According to r²SCAN+rVV10, a single Cu adatom on one pseudomorphic layer of W grown on Mo(110) (remark: not checked against measurements; the added element's arrangement is assumed) has an Ed (hopping, easiest direction) of 0.341 eV.
At the r²SCAN+rVV10 level, a single Mo adatom on Cu(111) with a quarter monolayer of Cl (remark: not checked against measurements; the search for paths was incomplete; a lower route may have been missed; the adatom is metastable, as it's lower once it enters or rearranges the surface; it may sink or react before it hops; functionals disagree on its spin; the added element's arrangement is assumed) shows an Ed (hopping, easiest direction) of 0.174 eV.
According to RPBE, a Ru adatom on S-covered Ru(0001) (θ = 0.25 ML) (remark: not checked against measurements; functionals disagree on its spin; the added element's arrangement is assumed) has an Ed (hopping, easiest direction) of 0.599 eV.
At the r²SCAN+rVV10 level, a single W adatom on a pseudomorphic Ta bilayer on W(110) (remark: not checked against measurements; the added element's arrangement is assumed) shows an Ed (hopping, easiest direction) of 0.652 eV.
At the r²SCAN+rVV10 level, a single Cu adatom on two layers of pseudomorphic Pt on Ir(111) (remark: not checked against measurements; the added element's arrangement is assumed) shows an Ed (hopping, easiest direction) of 0.164 eV.
At the r²SCAN+rVV10 level, a Ru adatom on Co(101̄0) (remark: this method missed its lab check on barriers) shows an Ed (hopping, easiest direction) of 0.114 eV, a hopping barrier in the direction with the second-lowest diffusion barrier of 1.333 eV and an activation barrier for atomic exchange between the adatom and the surface layer of 0.967 eV.
According to r²SCAN+rVV10, a single Mo adatom on the Ta(110) surface alloy with 25 at.% Co in the outermost layer (remark: not checked against measurements; the adatom is metastable, as it's lower once it enters or rearranges the surface; the slab's magnetism may be an artefact; the added element's arrangement is assumed) has an Ed (hopping, easiest direction) of 1.647 eV and an activation barrier for atomic exchange between the adatom and the surface layer of 0.336 eV.